CrAu5 (space group Cmmm, orthorhombic), -2.25% biaxial strain parallel to (001), zero out-of-plane strain
functional: hybrid DFT (HSE06)
calculated band gap: 0.00 eV

Sc2Al (space group I4/mmm, tetragonal)
functional: HISS+SOC
calculated band gap: 0.00 eV

GaBNP (space group P3m1, trigonal), (0001) in-plane biaxial strain of -3.6%
functional: optB88-vdW
calculated band gap: 0.62 eV

RbBaSbCl6 (space group P312, trigonal)
functional: AM05
calculated band gap: 3.63 eV

In5As4Sb (space group I-4m2, tetragonal)
functional: WC
calculated band gap: 0.00 eV

In3AlSb3As (space group Cm), -0.5% uniaxial strain along [100]
functional: B3PW91
calculated band gap: 0.93 eV

CaMgZnAl (space group F-43m), at 1.5 GPa
functional: WC
calculated band gap: 0.00 eV

InGaPAs (space group P3m1), -0.8% biaxial strain in the (10-10) plane
functional: hybrid DFT (HSE06)
calculated band gap: 0.83 eV

MgCd2HgS4 (space group I-42m), +1% biaxial strain in the (001) plane, other dimensions held
functional: hybrid DFT (HSE06)
calculated band gap: 2.10 eV

TaMo3Au2 (space group Amm2, orthorhombic)
functional: DFT (PBEsol)
calculated band gap: 0.00 eV

Sc2ZnIn (space group Fm-3m, cubic), using the Sc2ZnAl cell parameters
functional: HSEsol
calculated band gap: 0.00 eV

BaInGe (space group P3m1, trigonal)
functional: WC
calculated band gap: 0.00 eV

YTlGeCl6 (space group P312, trigonal), using the YTlGeBr6 cell parameters
functional: mBEEF
calculated band gap: 4.27 eV

La3YSc4Sb4 (space group I4mm, tetragonal), [001], [100] shear strain component = +5.4%
functional: DFT (PBEsol)
calculated band gap: 0.00 eV

MgGeAs2 (space group I-42d), at 2 GPa
functional: HISS+SOC
calculated band gap: 1.98 eV

HfZrRh2Sb2 (space group R3m, rhombohedral)
functional: DFT (r2SCAN)
calculated band gap: 1.27 eV

CaCd2Ag2 (space group I4/mmm, tetragonal), using the CaAu2Ag2 cell parameters
functional: DFT (PBEsol)
calculated band gap: 0.00 eV

Al2PSb (space group R3m), -4.5% biaxial strain in the (10-10) plane, other dimensions held
functional: hybrid DFT (HSE06)
calculated band gap: 0.54 eV

Fr2AsOCl3F2 (space group Cm, monoclinic)
functional: hybrid DFT (HSE06)
calculated band gap: 3.68 eV

Na2LiTlCl6 (space group Fm-3m, cubic)
functional: HSEsol+SOC
calculated band gap: 2.85 eV

coesite (SiO2) (space group C2/c)
functional: hybrid DFT (HSE06)
calculated band gap: 7.64 eV
measured: SiO2 (phase not stated): band gap = 9.1 eV (298 K)

NbCuAl (space group P63/mmc)
functional: DFT-LDA
calculated band gap: 0.00 eV

rhombohedral Sb (space group R-3m), +0.5% biaxial strain in the (11-20) plane
functional: hybrid DFT (HSE06)
calculated band gap: 0.00 eV
measured: unstrained Sb (amorphous): band gap = 0.1 eV

zinc-blende beryllium monosulfide (space group F-43m, cubic), (111) in-plane biaxial strain of -1%
functional: DFT (PBEsol)
calculated band gap: 2.84 eV
measured: unstrained BeS (F-43m): band gap = 5.5 eV

HfRh2Zn (space group Immm, orthorhombic)
functional: DFT-LDA
calculated band gap: 0.00 eV

Sr2AsI (space group R-3m), +3% uniaxial strain along [1-100]
functional: optB88-vdW
calculated band gap: 1.53 eV

LaCu4Pd (space group F-43m, cubic), using the LaPt4Pd cell parameters
functional: revTPSS
calculated band gap: 0.00 eV

Cs3SeO4F (space group P-43m, cubic), using the Cs3TeO4F cell parameters
functional: hybrid DFT (HSE06)
calculated band gap: 5.71 eV

PdCdF6 (space group R-3)
functional: mBJ
calculated band gap: 3.62 eV

CsRb2SbF6 (space group R3, rhombohedral)
functional: DFT (PBEsol)
calculated band gap: 4.25 eV

Mg2Ge2PBi3 (space group C2, monoclinic)
functional: hybrid DFT (HSE06)
remark: doubtful: the run may have ended in a false, metastable or unconverged electronic or spin state
calculated band gap: 0.00 eV

SnGe7Si4 (space group P1, triclinic), (001) in-plane biaxial strain of +0.8%
functional: BEEF-vdW
calculated band gap: 0.19 eV